Computed values

Calculations on free carriers (electrons) in CuAs3O8 [C2/m, monoclinic] with HSE06 + SOC yield a peak thermoelectric power factor per relaxation time at room temperature of 4.0 ×10¹⁰ W/(m K² s), a peak thermoelectric power factor per relaxation time at 600 K of 11 ×10¹⁰ W/(m K² s) and a peak thermoelectric power factor per relaxation time at 900 K of 18 ×10¹⁰ W/(m K² s).
Calculations on holes in Cu2Ga2Te3S [C2, monoclinic] with r²SCAN + SOC (remark: The undoped crystal's own electrons and holes change the coefficient by 10 μV/K or more up to 10¹⁸ per cm³ at 900 K, and the second set's often at heavier doping and lower temperature too. Those values hang on the gap, and on giving electrons and holes the same relaxation time. r2SCAN usually makes a gap too narrow. HSE06 gives these bands a gap of 1.36 eV) yield a peak relaxation-time-normalized power factor at room temperature with S at least 100 μV K⁻¹ in absolute value of 5.7 ×10¹⁰ W/(m K² s) and a peak relaxation-time-normalized power factor at 600 K with S at least 100 μV K⁻¹ in absolute value of 24 ×10¹⁰ W/(m K² s).
Calculations on free carriers (electrons) in Ba4Zr3TiO12 [I4mm, tetragonal] with r²SCAN + SOC yield a peak thermoelectric power factor per relaxation time at room temperature of 16 ×10¹⁰ W/(m K² s), a peak thermoelectric power factor per relaxation time at 600 K of 44 ×10¹⁰ W/(m K² s) and a peak thermoelectric power factor per relaxation time at 900 K of 61 ×10¹⁰ W/(m K² s).
With r²SCAN + SOC, we obtain for holes in LaPdSbO6 [P312] a peak thermoelectric power factor per relaxation time at room temperature of 18 ×10¹⁰ W/(m K² s), a peak thermoelectric power factor per relaxation time at 600 K of 23 ×10¹⁰ W/(m K² s) and a peak thermoelectric power factor per relaxation time at 900 K of 23 ×10¹⁰ W/(m K² s).